Computed values

We ran LDA on monoclinic Ti3AlCrN5 (space group Cm) (remark: doubtful: it includes the strain energy of another functional's geometry) and found that its energy of mixing from Ti3Cr2N5 and Ti3Al2N5 in the C2/m structure is -8.043 meV/atom.

We ran MACE-MPA-0 (machine-learned potential) on triclinic Y2TaNbO8 (space group P1) and found that its bulk modulus is 145 GPa.

When the Si_Sb defect in rhombohedral B2AsSb (space group R3m) (1 in 7) is calculated with PET-OMat-S+D3(BJ) (machine-learned potential), the substitution energy is -0.9 eV.

When the (001) surface plane of cubic SnC (space group Fm-3m) (4.7 Å film) is calculated with PBE+SOC (remark: doubtful), the density of states within about 0.2 eV of the Fermi level is 0.656 states/eV per atom.

When monoclinic Sc4InAl2GaN8 (space group P2/m) is calculated with PBEsol, the mean distance from Al to its 6 nearest neighbours is 2.122 Å and the mean distance from Ga to its 6 nearest neighbours is 2.208 Å.

When ReW3S6Se2 (space group P3m1) is calculated with PBE+D3(BJ), the spin polarisation near the Fermi level is 17.77 % and the largest spin moment on one atom is 0.290 μB.

When the neutral Ge_Mg defect in rhombohedral MgZnSiGeO6 (space group R3) (40-atom cell, from the pure elements) is calculated with PBE, the formation energy is 5.2 eV.

We ran revTPSS on the Pb_Sb defect (site 2 of 2) in hexagonal GeSb4Te7 (space group P-3m1) (1 in 12) (remark: doubtful: it includes the strain energy of another functional's geometry) and found that its substitution energy is -0.3 eV.

When monoclinic TaNbAs2P2 (space group Cm) is calculated with PBEsol, the formation energy is -0.7 eV per atom.

When the As_Se defect (next to 2 Ge and 1 Sn) in monoclinic SnGeSe4 (space group P2/m) (1 in 16) is calculated with r2SCAN+D3(BJ), the lattice constant a is 6.056 Å, the lattice constant b is 4.038 Å, the lattice constant c is 6.295 Å, the mean distance from the doped site to its 3 nearest neighbours is 2.581 Å and the change in volume per atom is 4.412 %.

When a two-dimensional (2D) nanosheet of tetragonal Sr2CuO2I2 (space group I4/mmm) (2 layers) is calculated with PBE+D3(BJ), the work function is 6.0 eV.

When the (001) surface plane of monoclinic Mg2MnB6 (space group C2/m) (6.1 Å film) is calculated with PBEsol, the work function is 3.9 eV.

When the (11-20) surface plane of rhombohedral Pb2SSe (space group R-3m) (6.4 Å film) is calculated with PBEsol, the work function is 4.4 eV.

When the (10-10) surface of Sc2InN3 (space group P-3m1) (8.4 Å film) is calculated with PBE, the electron affinity is 3.5 eV.

When the (110) surface of H4NBr (space group P-43m) (5.6 Å film) is calculated with PBEsol, the surface energy is 0.2 J/m².

We ran r2SCAN+rVV10 on tetragonal SnPbO2 (space group P4mm) and found that its energy of mixing from PbO and SnO in the P4/nmm structure is -20.87 meV/atom.